Calculated properties

Task: estimate the DFT (PBE) result for the Nb3VN4(11-20) surface in P-6m2 (4.4 Å slab).
Answer: near-Fermi-level density of states (DOS, window half-width ≈ 0.2 eV) 0.729 states/eV per atom

Task: estimate the DFT (PBE) result for SnSi2CGe2 in Imm2.
Answer: near-Fermi-level density of states (DOS, window half-width ≈ 0.2 eV) 0.018 states/eV per atom

Task: estimate the r2SCAN meta-GGA result for ZnCdO2 in P4/mmm.
Answer: near-Fermi-level density of states (DOS, window half-width ≈ 0.2 eV) 0.050 states/eV per atom

Q: What does DFT (PBEsol) give for the Pd2GeSi(100) surface in P21 (4.9 Å slab)?
A: The near-Fermi-level density of states (DOS, window half-width ≈ 0.2 eV) is 0.276 states/eV per atom.

Task: estimate the DFT (PBE) result for the NaAlGe(100) surface in P4/nmm (8.4 Å slab) (remark: doubtful).
Answer: near-Fermi-level density of states (DOS, window half-width ≈ 0.2 eV) 0.120 states/eV per atom

Task: estimate the DFT-LDA result for SnPb2Ge3 in I-4m2.
Answer: near-Fermi-level density of states (DOS, window half-width ≈ 0.2 eV) 0.146 states/eV per atom

Q: What does DFT (PBE) give for the (11-20) surface of Si3CGe2 in P3m1 (5.5 Å film)?
A: The near-Fermi-level density of states (DOS, window half-width ≈ 0.2 eV) is 0.416 states/eV per atom.

Q: What does PBE+SOC give for a (001)-oriented film of elemental potassium (approx. thickness 8 Å, Li instead of the outermost K) (remark: doubtful)?
A: The near-Fermi-level density of states (DOS, window half-width ≈ 0.2 eV) is 0.930 states/eV per atom.

Q: What does DFT (PBE) give for W2Mo in I4/mmm?
A: The near-Fermi-level density of states (DOS, window half-width ≈ 0.2 eV) is 0.512 states/eV per atom.

Task: estimate the DFT (PBE) result for the (100) surface of epsilon-Cu3Sn in Pmmn (6.4 Å film).
Answer: near-Fermi-level density of states (DOS, window half-width ≈ 0.2 eV) 0.364 states/eV per atom

Task: estimate the LDA (VWN) result for a (10-10)-oriented film of metallic silver (approx. thickness 7 Å, Al instead of the outermost Ag) (remark: doubtful).
Answer: near-Fermi-level density of states (DOS, window half-width ≈ 0.2 eV) 0.331 states/eV per atom

Q: What does DFT (PBE) give for the Ti2Sb(001) surface in I4/mmm (7.4 Å slab)?
A: The near-Fermi-level density of states (DOS, window half-width ≈ 0.2 eV) is 1.121 states/eV per atom.

Q: What does DFT (PBE) give for the platinum diarsenide(11-20) surface in P-3m1 (9.0 Å slab)?
A: The near-Fermi-level density of states (DOS, window half-width ≈ 0.2 eV) is 0.587 states/eV per atom.

Task: estimate the r2SCAN meta-GGA result for the (001) surface of WIrO4 in P21/c (5.2 Å film).
Answer: near-Fermi-level density of states (DOS, window half-width ≈ 0.2 eV) 0.567 states/eV per atom

Q: What does DFT (PBEsol) give for the B1 germanium carbide(001) surface (15.2 Å slab)?
A: The near-Fermi-level density of states (DOS, window half-width ≈ 0.2 eV) is 0.400 states/eV per atom.

Task: estimate the DFT (PBEsol) result for the (0001) surface of TaNb2Ru9 in P-3m1 (6.7 Å film).
Answer: near-Fermi-level density of states (DOS, window half-width ≈ 0.2 eV) 1.282 states/eV per atom